Simulation summary

According to GGA-PBE, RhPt in P4/mmm has a volume of 14.9 Å³/atom.
According to r²SCAN+D3(BJ), Al4PAs3 in I-42m, no. 121 has an energy of formation of -0.64 eV/atom.
According to r²SCAN, rock-salt sodium bromide in Fm-3m, no. 225 (P = 6 GPa) has a calculated band gap of 5.62 eV. As measured, NaBr (NaCl structure, Fm-3m) at ambient pressure has a band gap of 7.5 eV.
At the GGA-PBEsol level, B1 scandium(III) nitride shows a Poisson's ratio (Hill average) of 0.191, a longitudinal speed of sound in a polycrystal of 9.978 km/s, a transverse speed of sound in a polycrystal of 6.165 km/s and an elastic Debye temperature of 905.2 K. When it is measured, the Debye temperature is 721 K.